First-principles data

Task: estimate the DFT (r2SCAN) result for a Ga atom (bonded to 5 O; 3.96 Å from the defect) at an O vacancy holding one H (charge -1; as H on metal; the missing O was bonded to 1 In and 2 Ga; nearest metals In at 1.9 Å, Ga at 2.0 Å, Ga at 2.8 Å, Ga at 3.5 Å and Ga at 3.6 Å) in amorphous indium gallium oxide with an atomic In:Ga ratio of 1:5 (remark: such values missed their lab check; a learned potential made the glass; it may ionize in a larger cell; metals trap two of the electrons, and in HSE06 such forms are almost never as stable as charge +1).
Answer: C_Q (e²qQ/h) of ⁷¹Ga 13.0 MHz and electric field gradient asymmetry parameter 0.57

Task: estimate the HSE06 on r2SCAN geometries result for a Ga atom (bonded to 5 O; to 4 O without the defect; 2.43 Å from the defect) at interstitial H (charge -1; as a hydroxyl; nearest metals Ga at 2.4 Å, Ga at 2.4 Å, Ga at 2.6 Å, Ga at 2.6 Å and Ga at 2.6 Å) in amorphous form of Ga2O3 (remark: such values missed their lab check; a learned potential made the glass; metals trap two of the electrons; includes a lasting rearrangement of the glass).
Answer: C_Q (e²qQ/h) of ⁷¹Ga 4.0 MHz